First-principles data

A Ga atom (bonded to 5 O; 2.35 Å from the defect) at interstitial H (charge +1; as a hydroxyl; nearest metals Ga at 2.3 Å, Ga at 2.6 Å, Ga at 2.7 Å, Ga at 2.8 Å and Ga at 2.9 Å) in amorphous Ga2O3 was studied in r2SCAN (remark: not checked against measurements; a learned potential made the glass; includes a lasting rearrangement of the glass; without the cell's charged background, about 0.2 eV higher per unit of positive charge; with the core hole its sign may differ), where its Ga 1s binding energy shift without final-state effects, relative to the Ga average in the defect-free film equals 0.20 eV and its defect-induced initial-state shift in the Ga 1s binding energy of the same atom equals 0.09 eV.
A Ga atom (bonded to 5 O; to 4 O without the defect; 2.31 Å from the defect) at interstitial H (charge +1; as a hydroxyl; nearest metals Ga at 2.3 Å, Zn at 2.5 Å, Zn at 2.9 Å, In at 3.0 Å and In at 3.1 Å) in amorphous In-Ga-Zn oxide (In:Ga:Zn = 2:2:1) was studied in r2SCAN (remark: not checked against measurements; a learned potential made the glass; without the cell's charged background, about 0.2 eV higher per unit of positive charge; with the core hole its sign may differ), where its Ga 1s binding energy shift without final-state effects, relative to the Ga average in the defect-free film equals 0.31 eV and its defect-induced initial-state shift in the Ga 1s binding energy of the same atom equals 0.26 eV.
A Ga atom (neighbours O at 1.85, 1.87 and 1.92 Å; H at 1.60 Å; nearest metal Ga at 2.97 Å; 1.6 Å from the defect) at interstitial H (charge -1; as H on metal; nearest metals Ga at 1.6 Å, Zn at 2.0 Å, Ga at 2.8 Å, In at 3.0 Å and Ga at 3.3 Å) in InGaZnO4 (amorphous) was studied in r2SCAN (remark: not checked against measurements; a learned potential made the glass; usually not the lowest form at this charge; includes a lasting rearrangement of the glass; without the cell's charged background, about 0.2 eV higher per unit of positive charge; with the core hole its sign may differ), where its Ga 1s binding energy shift without final-state effects, relative to the Ga average in the defect-free film equals 0.23 eV and its defect-induced initial-state shift in the Ga 1s binding energy of the same atom equals 0.30 eV.
Within r2SCAN, a Ga atom (bonded to 4 O; 2.43 Å from the defect) at interstitial H (charge +1; as a hydroxyl; nearest metals Zn at 2.4 Å, Ga at 2.4 Å, In at 2.7 Å, Zn at 3.1 Å and In at 3.1 Å) in non-crystalline In–Ga–Zn oxide with [In]:[Ga]:[Zn] = 1:3:2 (remark: not checked against measurements; a learned potential made the glass; without the cell's charged background, about 0.2 eV higher per unit of positive charge; with the core hole its sign may differ) is found to have a Ga 1s binding energy shift without final-state effects, relative to the Ga average in the defect-free film of 0.23 eV and a defect-induced initial-state shift in the Ga 1s binding energy of the same atom of 0.08 eV.
Within r2SCAN, a Ga atom (bonded to 4 O; to 5 O without the defect; 2.15 Å from the defect) at an O vacancy (charge +2; the missing O was bonded to 1 In, 2 Ga and 1 Zn; nearest metals Zn at 2.0 Å, In at 2.1 Å, Ga at 2.2 Å, Ga at 2.3 Å and In at 3.7 Å) in non-crystalline In–Ga–Zn oxide with [In]:[Ga]:[Zn] = 3:1:2 (remark: not checked against measurements; a learned potential made the glass; includes a lasting rearrangement of the glass; without the cell's charged background, about 0.2 eV higher per unit of positive charge; with the core hole its sign may differ) is found to have a Ga 1s binding energy shift without final-state effects, relative to the Ga average in the defect-free film of 0.15 eV and a defect-induced initial-state shift in the Ga 1s binding energy of the same atom of 0.34 eV.
Within r2SCAN, a Ga atom (bonded to 5 O; 3.03 Å from the defect) at interstitial H (charge -1; as H on metal; nearest metals Ga at 1.6 Å, In at 2.5 Å, Ga at 3.0 Å, Ga at 3.2 Å and Ga at 3.5 Å) in amorphous In-Ga oxide (In:Ga = 1:5) (remark: not checked against measurements; a learned potential made the glass; usually not the lowest form at this charge; without the cell's charged background, about 0.2 eV higher per unit of positive charge; with the core hole its sign may differ) is found to have a Ga 1s binding energy shift without final-state effects, relative to the Ga average in the defect-free film of -0.15 eV and a defect-induced initial-state shift in the Ga 1s binding energy of the same atom of -0.17 eV.
A Ga atom (bonded to 4 O; 3.46 Å from the defect) at an O vacancy (charge +2; the missing O was bonded to 2 In and 2 Zn; nearest metals In at 2.0 Å, Zn at 2.4 Å, In at 2.5 Å, Zn at 3.2 Å and Zn at 3.3 Å) in non-crystalline In–Ga–Zn oxide with [In]:[Ga]:[Zn] = 1:1:2 was studied in r2SCAN (remark: not checked against measurements; a learned potential made the glass; includes a lasting rearrangement of the glass; without the cell's charged background, about 0.2 eV higher per unit of positive charge; with the core hole its sign may differ), where its Ga 1s binding energy shift without final-state effects, relative to the Ga average in the defect-free film equals 0.01 eV and its defect-induced initial-state shift in the Ga 1s binding energy of the same atom equals 0.37 eV.
A Ga atom (bonded to 4 O; 3.03 Å from the defect) at an O vacancy (charge +2; the missing O was bonded to 4 Zn; nearest metals Zn at 2.1 Å, Zn at 2.4 Å, Zn at 2.5 Å, Zn at 2.9 Å and Ga at 3.0 Å) in a-GaZnO (Ga:Zn = 1:2) was studied in r2SCAN (remark: not checked against measurements; a learned potential made the glass; includes a lasting rearrangement of the glass; without the cell's charged background, about 0.2 eV higher per unit of positive charge; with the core hole its sign may differ), where its Ga 1s binding energy shift without final-state effects, relative to the Ga average in the defect-free film equals -0.24 eV and its defect-induced initial-state shift in the Ga 1s binding energy of the same atom equals 0.11 eV.
A Ga atom (bonded to 4 O; 2.89 Å from the defect) at an O vacancy holding one H (charge +1; as H on metal; the missing O was bonded to 1 In and 2 Ga; nearest metals Ga at 1.8 Å, In at 2.2 Å, Ga at 2.9 Å, Ga at 3.4 Å and Ga at 3.6 Å) in non-crystalline In–Ga–Zn oxide with [In]:[Ga]:[Zn] = 2:3:1 was studied in r2SCAN (remark: not checked against measurements; a learned potential made the glass; includes a lasting rearrangement of the glass; without the cell's charged background, about 0.2 eV higher per unit of positive charge; with the core hole its sign may differ), where its Ga 1s binding energy shift without final-state effects, relative to the Ga average in the defect-free film equals -0.18 eV and its defect-induced initial-state shift in the Ga 1s binding energy of the same atom equals -0.08 eV.
A Ga atom (bonded to 4 O; 3.42 Å from the defect) at interstitial H (charge -1; as H on metal; nearest metals In at 2.0 Å, In at 2.0 Å, In at 2.3 Å, Zn at 3.0 Å and Zn at 3.0 Å) in non-crystalline In–Ga–Zn oxide with [In]:[Ga]:[Zn] = 4:2:3 was studied in r2SCAN (remark: not checked against measurements; a learned potential made the glass; usually not the lowest form at this charge; includes a lasting rearrangement of the glass; without the cell's charged background, about 0.2 eV higher per unit of positive charge; with the core hole its sign may differ), where its Ga 1s binding energy shift without final-state effects, relative to the Ga average in the defect-free film equals -0.04 eV and its defect-induced initial-state shift in the Ga 1s binding energy of the same atom equals -0.03 eV.
Within r2SCAN, a Ga atom (bonded to 4 O; 3.78 Å from the defect) at an O vacancy (charge 0; the missing O was bonded to 1 In and 2 Ga; nearest metals Ga at 1.5 Å, Ga at 1.6 Å, In at 2.3 Å, In at 3.5 Å and Ga at 3.6 Å) in a-InGaO (In:Ga = 1:1) (remark: not checked against measurements; a learned potential made the glass; includes a lasting rearrangement of the glass; with the core hole its sign may differ) is found to have a Ga 1s binding energy shift without final-state effects, relative to the Ga average in the defect-free film of 0.24 eV and a defect-induced initial-state shift in the Ga 1s binding energy of the same atom of 0.07 eV.
Within r2SCAN, a Ga atom (bonded to 4 O; 3.66 Å from the defect) at interstitial H (charge +1; as a hydroxyl; nearest metals Ga at 2.3 Å, Zn at 2.4 Å, Ga at 2.5 Å, Zn at 2.7 Å and Ga at 2.9 Å) in amorphous In-Ga-Zn oxide (In:Ga:Zn = 1:2:1) (remark: not checked against measurements; a learned potential made the glass; without the cell's charged background, about 0.2 eV higher per unit of positive charge; with the core hole its sign may differ) is found to have a Ga 1s binding energy shift without final-state effects, relative to the Ga average in the defect-free film of 0.24 eV and a defect-induced initial-state shift in the Ga 1s binding energy of the same atom of 0.03 eV.
Within r2SCAN, a Ga atom (bonded to 4 O; 3.53 Å from the defect) at interstitial H (charge -1; as H on metal; nearest metals In at 1.8 Å, In at 2.0 Å, Ga at 3.3 Å, Ga at 3.4 Å and Ga at 3.5 Å) in a-InGaO (In:Ga = 3:1) (remark: not checked against measurements; a learned potential made the glass; usually not the lowest form at this charge; includes a lasting rearrangement of the glass; without the cell's charged background, about 0.2 eV higher per unit of positive charge; with the core hole its sign may differ) is found to have a Ga 1s binding energy shift without final-state effects, relative to the Ga average in the defect-free film of -0.29 eV and a defect-induced initial-state shift in the Ga 1s binding energy of the same atom of -0.02 eV.
A Ga atom (with a share of the trapped electrons; neighbours O at 1.81, 1.85 and 1.93 Å; nearest metal In at 2.67 Å; 1.91 Å from the defect) at an O vacancy (charge 0; the missing O was bonded to 3 In and 1 Ga; nearest metals In at 1.8 Å, Ga at 1.9 Å, In at 2.6 Å, In at 3.4 Å and In at 3.6 Å) in non-crystalline In–Ga–Zn oxide with [In]:[Ga]:[Zn] = 2:1:1 was studied in r2SCAN (remark: not checked against measurements; a learned potential made the glass; with the core hole its sign may differ), where its Ga 1s binding energy shift without final-state effects, relative to the Ga average in the defect-free film equals -0.02 eV and its defect-induced initial-state shift in the Ga 1s binding energy of the same atom equals 0.20 eV.